Calculated properties

NaLiGaH2, (110) film, about 8 Å thick (on the ordered crystal's own axes), with Rb for the outermost Na
functional: PBE
E_vac − E_F: 1.46 eV

S1 Sc4 Se3 Te2, As_Te defect in a sheet, substituted fraction x = 1/4
functional: PBEsol
remark: doubtful
E_vac − E_F: 5.69 eV

Hf1 Sn1 (11-20) (space group R-3m, no. 166), d_slab = 11.2 Å
functional: PBE
E_vac − E_F: 3.55 eV

Al3 Hf2 (100) (space group Fdd2, no. 43), d_slab = 4.7 Å
functional: r2SCAN
E_vac − E_F: 4.41 eV

Cs1 Rb1 (010) (space group P21/m, no. 11), d_slab = 12.6 Å
functional: PBE
E_vac − E_F: 0.64 eV

C3 Ta2 Zr1 (10-10) (space group P-3m1, no. 164), d_slab = 11.0 Å
functional: WC
E_vac − E_F: 4.08 eV

Hf1 Se1 Te1 (space group P3m1, no. 156), two-dimensional structure, thickness of 2 layers
functional: PBE+D3(BJ)
remark: doubtful
E_vac − E_F: 4.85 eV

Cd1 Hg1 Na1 Sc1 (110) (space group P4mm, no. 99), d_slab = 7.4 Å
functional: PBEsol
E_vac − E_F: 3.34 eV

LaSi (lanthanum monosilicide) (space group Cmcm, no. 63), (100) slab, d_slab = 9.2 Å
functional: PBE
E_vac − E_F: 3.25 eV

Ag3 Cd1 (100) (space group Pnnm, no. 58), d_slab = 7.5 Å
functional: PBEsol
E_vac − E_F: 4.55 eV

rutile-type iridium dioxide (001), d_slab = 4.7 Å
functional: PBEsol
E_vac − E_F: 4.85 eV

Al2 Co1 Cu1 (110) (space group P4/mmm, no. 123), d_slab = 6.1 Å
functional: LDA
E_vac − E_F: 4.76 eV

MoSi2-type Au2Al (001), d_slab = 13.1 Å
functional: PBEsol
E_vac − E_F: 4.89 eV

Pt1 Si1 V1 (110) (space group F-43m, no. 216), d_slab = 8.2 Å
functional: PBEsol
E_vac − E_F: 4.64 eV

Pt3 Ta1 (100) (space group Pmmn, no. 59), d_slab = 4.6 Å
functional: PBEsol
E_vac − E_F: 5.40 eV

Nb3 Ru4 Ta1 (010) (space group Cmmm, no. 65), d_slab = 11.9 Å
functional: PBEsol
E_vac − E_F: 4.47 eV

InSb (indium(III) antimonide), slab cut parallel to the (100) plane, t ≈ 12 Å, outermost Sb atoms replaced with P
functional: RPBE
E_vac − E_F: 4.17 eV

TiPtSi2 (space group Pmc21), (010) surface, 9.4 Å film
functional: r2SCAN
E_vac − E_F: 4.85 eV

Nb1 O4 Ti1 (100) (space group I-4m2, no. 119), d_slab = 5.9 Å
functional: r2SCAN
E_vac − E_F: 3.44 eV

FeMoSi2 (space group P21), (001) surface, 9.4 Å film
functional: PBE
E_vac − E_F: 3.62 eV

Fe3 Mn1 (010) (space group C2/m, no. 12), d_slab = 3.6 Å
functional: LDA
remark: doubtful
E_vac − E_F: 4.82 eV

Pd1 Pt1 Si2 (100) (space group Pmn21, no. 31), d_slab = 7.2 Å
functional: revPBE
E_vac − E_F: 4.69 eV

MoP2 (molybdenum diphosphide) (space group C2/m, no. 12), (100) slab, d_slab = 3.7 Å
functional: PBE
E_vac − E_F: 4.63 eV

Ti2Ag (space group I4/mmm), (001) surface, 11.9 Å film
functional: PBE
E_vac − E_F: 3.91 eV